First-principles data

Formula, Symmetry, System, measured, Functional, Remark, Result
ClFeO, "Pmmn, orthorhombic", "two-dimensional (2D) nanosheet, 2L", bulk ClFeO (Pmmn): band gap 1.9 eV, r2SCAN, not the ground state, calculated band gap 0.52 eV
Al7As4P3, "C2, monoclinic", "Ge-on-Al substitution (site 2 of 4), site fraction 1/14", -, HSE06, -, calculated maximum gap around the Fermi energy 1.732 eV; calculated ε(lowest unoccupied) − ε(highest occupied) 0.000 eV
AlIn5N6, "P3m1, trigonal", "Si-on-N substitution (site 1 of 6), site fraction 1/18", -, r2SCAN, "doubtful: the moment doesn't fit the electron count, so bands are partly filled on this k-mesh", M_tot per cell 1.107 μ_B; largest local spin magnetic moment μ_spin 0.196 μ_B
S3TeW2, "Pmn21, orthorhombic", "two-dimensional (2D) nanosheet, 1 monolayer", -, r2SCAN+rVV10, -, calculated lowest direct bandgap 1.758 eV
WC-type NNb, -, "neutral interstitial N, 54-atom supercell", -, PBE, -, N(E) within ~0.4 eV of EF 0.154 states/eV per atom
CN3Ta2W2, "P3m1, trigonal", -, -, PBEsol, -, length of lattice vector a 2.911 Å; unit-cell parameter c 11.38 Å
CuGe2PdSi2, "R3m, rhombohedral", "In-on-Si substitution (10-fold site), site fraction 1/8", -, r2SCAN, -, N(E) within ~0.4 eV of EF 0.305 states/eV per atom
BiSbSeTe2, "P1, triclinic", "neutral Te vacancy (next to 3 Bi and 3 Sb), 30-atom supercell", -, r2SCAN, -, calculated maximum gap around the Fermi energy 0.280 eV; calculated ε(lowest unoccupied) − ε(highest occupied) 0.280 eV
AlGa3La2Ni2, "Cmmm, orthorhombic", "(100) surface, 4.2 Å thick film", -, r2SCAN, -, N(E) within ~0.2 eV of EF 0.975 states/eV per atom
marcasite P2Ru, -, "(100) surface, 7.7 Å thick film", -, PBEsol, -, work function Φ 4.97 eV
Ga3Li, "R-3m, rhombohedral", with -1.6% equibiaxial strain applied parallel to (111), -, PBE, -, N(E) within ~0.4 eV of EF 0.343 states/eV per atom
2H-SiC, P63mc, "(10-10) surface, 8.0 Å film, hydrogen-capped", -, r2SCAN+D4, -, electron affinity (EA) 1.78 eV